GGA-PBE gives Ga₄Mn (Im-3m) (-3% uniaxial deformation along [111]) (remark: doubtful) a DOS within ~0.4 eV of EF of 0.356 states/eV per atom.